crystal, symmetry, system, functional, remark, result, experiment
Zr2TaBi, P4/mmm, -, DFT (PBEsol), -, volume 21.3 Å³ per atom, -
CoNiInBi, "Pmn21, orthorhombic", -, hybrid DFT (HSE06), doubtful: it includes the strain energy of another functional's geometry, formation energy 0.21 eV per atom, -
Hf4InGa, "C2/m, monoclinic", -, DFT (PBEsol), -, volume 20.3 Å³ per atom, -
LaCoGa2Bi, P4/mmm, -, hybrid DFT (HSE06), -, density of states within about 0.4 eV of the Fermi level 0.469 states/eV per atom; shear modulus (Hill average) 28.33 GPa; Young's modulus (Hill average) 75.26 GPa; elastic constant C11 151.7 GPa; elastic constant C12 50.01 GPa; elastic constant C13 33.60 GPa, -
PdRu, "P-6m2, hexagonal", superlattice with a 1 + 1 repeat, hybrid DFT (HSE06), -, volume 13.9 Å³ per atom, -
Ag2BrI, -, "sheet, two layers, turned 180°, I over Br", r2SCAN+D3(BJ), -, binding energy of the two layers 0.144 J/m², -
LaPtCu2, "R3m, rhombohedral", -, PET-OMat-S (machine-learned potential), -, bulk modulus 81 GPa, -
CdHgTe2, "P3m1, trigonal", superlattice with a 1 + 1 repeat, DFT (LDA), -, calculated band gap 0.00 eV, -
YSiGe, "P6/mmm, hexagonal", superlattice with a 1 + 1 repeat, DFT (PBEsol), -, density of states within about 0.4 eV of the Fermi level 0.473 states/eV per atom, -
AlB2-type lutetium diboride, "P6/mmm, hexagonal", -, hybrid DFT (HSE06), -, formation energy -0.72 eV per atom, -
Zr2MnZn, P4/mmm, -, DFT (r2SCAN), -, volume 17.3 Å³ per atom, -
Zn2In2As2SeS, "Pm, monoclinic", superlattice with a 2 + 2 repeat, evGW@r2SCAN, -, calculated band gap 1.02 eV, -
Cd3MgS4, "R3m, rhombohedral", -, hybrid DFT (HSE06), -, calculated band gap 2.46 eV, -
Sr2GaNbO6, "Fm-3m, cubic", -, hybrid DFT (HSE06), -, volume 12.3 Å³ per atom, -
AgAuC2O6, "R-3, rhombohedral", superlattice with a 1 + 1 repeat, DFT (r2SCAN), -, volume 11.6 Å³ per atom, -
AlB2, P6/mmm, -, PET-OMAD-S (machine-learned potential), -, shear modulus (Hill average) 104.8 GPa; Young's modulus (Hill average) 264.5 GPa; elastic constant C11 564.4 GPa; elastic constant C12 97.28 GPa; elastic constant C13 -0.44 GPa; elastic constant C33 394.0 GPa, Young's modulus = 412 GPa